DFT results

A neutral Pt-on-Pd antisite (site 1 of 2) in CrPtPd6 [P4/mmm] (32-atom cell) was studied in HSE06 hybrid DFT (remark: doubtful), where its M_tot per cell equals 7.654 μ_B. Within r2SCAN meta-GGA, the (101) surface of CoAuSn₄ [P4/mmm, no. 123] (11.1 Å thick film) is found to have a density of states within about 0.2 eV of the Fermi energy of 0.467 states/eV per atom. Cu₂Sb₂S₅ [C2/m, no. 12] was studied in optB88-vdW, where its density of states within about 0.2 eV of the Fermi energy equals 0.562 states/eV per atom. The (101̄0) surface of MnCoGe [P6̄2m, no. 189] (15.8 Å thick film) was studied in r2SCAN meta-GGA, where its density of states within about 0.2 eV of the Fermi energy equals 0.251 states/eV per atom, its near-E_F spin polarization equals 24.02 % and its highest spin magnetic moment among all atomic sites equals 3.996 μ_B. Within TM, the (101̄0) surface of Mg₃Sc₃Pd₂Au [P6̄2m, no. 189] (6.2 Å thick film) is found to have a density of states within about 0.2 eV of the Fermi energy of 0.919 states/eV per atom. Hf₃Ta₃Zr₂V [R3, no. 146] was studied in DFT (PBEsol), where its density of states within about 0.4 eV of the Fermi energy equals 1.297 states/eV per atom and its ΔH_mix relative to HfTaZr (P3m1) and HfTaV (P3m1) equals -21.54 meV per atom. CaLa₂O₄ [Fd3̄m, no. 227] was studied in HSE06 hybrid DFT, where its calculated largest spacing between adjacent energy levels near the Fermi level equals 5.286 eV and its calculated E_gap (HOMO-LUMO) equals 5.286 eV. Within r2SCAN+rVV10, Vac_O× in BaFeO₆I [P312, no. 149] (27-site supercell) (remark: not the ground state) is found to have a M_tot per cell of 15 μ_B and a highest spin magnetic moment among all atomic sites of 4.009 μ_B. Within r2SCAN meta-GGA, the (010) surface of Ca₂Ni₂Ge [C2/c, no. 15] (11.0 Å thick film) is found to have a density of states within about 0.2 eV of the Fermi energy of 0.565 states/eV per atom. Within r2SCAN+D3(BJ), TaReS4 [P1] is found to have a unit-cell edge length a of 7.854 angstrom, a unit-cell edge length b of 9.228 angstrom and a lattice constant c of 10.30 angstrom. Vac_Se× (site 4 of 4) in ordered In₀.₅Ga₀.₅Se [P3m1, no. 156] (32-site supercell) was studied in rev-vdW-DF2, where its avg. 1NN radial relaxation around the defect (+ outward, − inward) equals 0.253 angstrom and its largest displacement of a host atom equals 0.932 angstrom. N_O (site 3 of 4) in CaZrTi₂O₇ [C2, no. 5] (sublattice concentration 1/21) was studied in r2SCAN meta-GGA (remark: doubtful), where its calculated largest spacing between adjacent energy levels near the Fermi level equals 2.160 eV. Within PET-OMat-S (machine-learned potential), Ta2RuCoSi2 [R-3m] is found to have a C44 of 100.1 GPa and a Poisson's ratio (Hill) of 0.337. Within r2SCAN meta-GGA, Zn substituting for Pd in NbRh2Pd [P4/mmm] (1 in 8) is found to have a density of states within about 0.4 eV of the Fermi energy of 0.571 states/eV per atom. Within rVV10, ordered Hf₀.₇₅Zr₀.₂₅Se₁.₂₅Te₀.₇₅ [Cm, no. 8] is found to have an enthalpy of formation of -1.1 eV per atom. Within SG4, Cuᵢ× in SrMgCu₂ [P6₃/mmc, no. 194] (32-atom cell, chemical potentials of the pure elements) (remark: doubtful: it includes the strain energy of another functional's geometry) is found to have a formation enthalpy of 0.8 eV. Within HSE06 hybrid DFT, K_Ba in BaPdAuGe₂ [Cmme, no. 67] (sublattice concentration 1/6) is found to have a substitution energy E_sub of 2.0 eV. The (010) surface of Ti6O [Cmmm] (8.1 Å film) was studied in r2SCAN meta-GGA, where its vacuum work function equals 3.5 eV. Cd substituting for Al in MgTi2Ir2Co2Al [P-4m2] (1 in 4) was studied in N12, where its density of states within about 0.4 eV of the Fermi energy equals 0.474 states/eV per atom, its near-E_F spin polarization equals 34.28 %, its M_tot per cell equals 2.999 μ_B and its highest spin magnetic moment among all atomic sites equals 0.495 μ_B. Within DFT (PBEsol), the (110) surface of TbPtSb [F4̄3m, no. 216] (4.6 Å thick film) is found to have a specific surface energy of 1.2 J m-2. Li₂BaGeO₄ [I4̄2m, no. 121] was studied in HSE06 hybrid DFT, where its calculated largest spacing between adjacent energy levels near the Fermi level equals 5.688 eV and its calculated E_gap (HOMO-LUMO) equals 5.688 eV. Within r2SCAN+SOC, the (010) surface of Zr₂TiC₂ [C2/m, no. 12] (4.7 Å thick film) is found to have a density of states within about 0.2 eV of the Fermi energy of 0.688 states/eV per atom. Within DFT-LDA, Ga7AlN5As3 [P1] is found to have a density of states within about 0.4 eV of the Fermi energy of 0.098 states/eV per atom. Within PET-MAD-S 1.6 (machine-learned potential), K₂NaPb₂Cl₈ [P1̄, no. 2] is found to have a transverse acoustic velocity v_T in polycrystalline form of 1.447 km s⁻¹ and a Debye temperature from elastic constants of 143.6 K. Within HSE06 hybrid DFT, Nb₅Au [P1̄, no. 2] is found to have a cell volume per atom of 18 A^3/atom. Within DFT (PBEsol), Vac_Pd× (site 3 of 5) in Pd₇Ag₅ [Pmm2, no. 25] (supercell of 36 atoms, under palladium-rich conditions) is found to have a formation enthalpy of 1.5 eV. Within DFT (PBEsol), Vac_Sc× (site 3 of 3) in Sc₅AlN₆ [Pmmm, no. 47] (48-atom cell, chemical potentials of the pure elements) is found to have a formation enthalpy of 9.5 eV. Within DFT (PBEsol), ordered Hf₂.₅Zr₀.₅O [C2, no. 5] is found to have a cell volume per atom of 17 A^3/atom. Within DFT-LDA, Mn_Te (4-fold site) in Ga₂Te₅ [I4/m, no. 87] (sublattice concentration 1/20) is found to have a M_tot per cell of 5 μ_B and a highest spin magnetic moment among all atomic sites of 4.787 μ_B. Co₂GaSn₃ [Fmm2, no. 42] was studied in r2SCAN meta-GGA, where its cell volume per atom equals 17 A^3/atom. Within PBEsol+D3(BJ), Br_Se (site 4 of 4) in InGa₂TeSe₂ [P1, no. 1] (sublattice concentration 1/12) (remark: doubtful: it includes the strain energy of another functional's geometry) is found to have a substitution energy E_sub of 0.5 eV. The (001) surface of CsBH₄ [F4̄3m, no. 216] (10.8 Å thick film) was studied in DFT-LDA, where its ionization potential (IP) equals 6.5 eV.